amorphous Al2O3 with 7.2 OH per nm², isopropoxodimethylaluminium adsorbed, 1.11 nm² cell by transition-state theory on rev-vdW-DF2//r2SCAN+rVV10 (remark: not checked against measurements; includes a surface proton's move; one patch of a glass that a learned potential made; the slab has a lower form) -> Arrhenius activation energy of molecular desorption (250 °C) 2.15 eV, log10 of the rate constant of molecular desorption in s⁻¹ (150 °C) -4.4, log10 of the rate constant of molecular desorption in s⁻¹ (250 °C) 0.5, log10 of the rate constant of molecular desorption in s⁻¹ (350 °C) 3.8, log10 of the rate constant of molecular desorption in s⁻¹ (450 °C) 6.2